First-principles data

Crystal	Symmetry	Case	Method	Result
Ba2ZnHfS5	Cmc21	at 300 K	r²SCAN+rVV10	median group velocity of heat-carrying phonons along the direction of highest thermal conductivity 1.6 km s⁻¹; median lifetime of heat-carrying phonons along the direction of highest thermal conductivity 9.0 ps
Ta2S	Pbcm, #57	for T = 600 K	r²SCAN	median group velocity of heat-carrying phonons along the direction of highest thermal conductivity 1.6 km s⁻¹; median lifetime of heat-carrying phonons along the direction of highest thermal conductivity 12 ps
Bi4MgTe7	P-3m1, #164	for T = 300 K	r²SCAN+rVV10	median group velocity of heat-carrying phonons along the direction of highest thermal conductivity 0.97 km s⁻¹; median lifetime of heat-carrying phonons along the direction of highest thermal conductivity 16 ps
strontium metaphosphate (SrP2O6)	P21/c, #14	for T = 300 K	r²SCAN	median group velocity vg of the heat carriers in the most thermally resistive direction 2.0 km s⁻¹; median relaxation time τ of the heat carriers in the most thermally resistive direction 6.2 ps
β-gallium(II) sulfide	-	for T = 600 K	r²SCAN+rVV10	median group velocity vg of the heat carriers in the most thermally resistive direction 1.2 km s⁻¹; median relaxation time τ of the heat carriers in the most thermally resistive direction 33 ps
BeB2C2	Pmmn, #59	for T = 600 K	r²SCAN	median group velocity vg of the heat carriers in the most thermally resistive direction 5.1 km s⁻¹; median relaxation time τ of the heat carriers in the most thermally resistive direction 6.8 ps
WMo3Te2S6	P-6m2, #187	for T = 300 K	r²SCAN+rVV10	median group velocity of heat-carrying phonons along the direction of highest thermal conductivity 2.6 km s⁻¹; median lifetime of heat-carrying phonons along the direction of highest thermal conductivity 38 ps
NdOCl	P4/nmm	at 600 K	r²SCAN	median group velocity of heat-carrying phonons along the direction of highest thermal conductivity 2.2 km s⁻¹; median lifetime of heat-carrying phonons along the direction of highest thermal conductivity 2.0 ps